First-principles data

MS1 predicts that Zr₃Pd₄Sb₄ (I4̄2m) has a mean electron effective mass of 0.62 m_e. PBEsol predicts that SrNi2Zn3 (P6/mmm) has a formation energy of -0.23 eV/atom. HSE06 predicts that GaAlN2 (P-4m2) (+1.6% biaxial strain in the (001) plane) has a volume of 11.0 Å³/atom. r²SCAN gives Li₅HF₄ (R3̄m) a lattice constant a of 2.823 Å, a lattice constant c of 34.69 Å, a density of 2.325 g/cm³, a mean distance to the nearest neighbour of 1.997 Å, a shortest distance from F to its first shell of neighbours of 1.995 Å and a longest distance from F to its first shell of neighbours of 1.996 Å. r²SCAN predicts that cubic Ca₂Sn (Fm3̄m) has a volume of 35.9 Å³/atom. PET-OMat-S+D3(BJ) (machine-learned potential) predicts that MgCd₃Ge₂O₈ (R3̄m) (remark: without LO-TO splitting) has a highest zone-center phonon frequency of 708 cm-1. evGW0@PBEsol predicts that RbScO₂ (P6₃/mmc) (P = 4.5 GPa) has a theoretical band gap of 5.87 eV. PBEsol predicts that LiClF₂ (C2/m) has a mean electron effective mass of 1.33 m_e.